r2SCAN+rVV10 shifted to the HSE06 gap gives NaCaYCl$_6$ (P$\bar{3}$1c, no. 163) a refractive index at 589 nm (E ⊥ c) of 1.71 and a real part of the refractive index for E ∥ c at 589 nm of 1.69.
DFT (r2SCAN) predicts that TiNi$_{15}$Sn$_4$ (P4/mmm, no. 123) has a partial DOS of Ti 3d states at E$_F$ per eV and Ti atom of 0.15, a partial DOS of Ni 3d states at E$_F$ per eV and Ni atom of 0.55, a partial DOS of Sn 5s states at E$_F$ per eV and Sn atom of 0.025 and a partial DOS of Sn 5p states at E$_F$ per eV and Sn atom of 0.11.
DFT (r2SCAN) predicts that CaSc3Pd4 (R-3m) has a ρλ product along the least favorable axis of 12.5 ×10⁻¹⁶ Ω m².
DFT (r2SCAN) gives rhombohedral Cr$_2$Se$_3$ a plasma frequency of 0.57 eV, a Fermi-surface rms average of v$_F$ of 2.91 ×10⁵ m/s, an electrical resistivity times electron MFP of 480 ×10⁻¹⁶ Ω m², a smallest principal plasma frequency of 0.38 eV, a max. plasma freq. of 0.83 eV and a best-axis ρλ of 243 ×10⁻¹⁶ Ω m².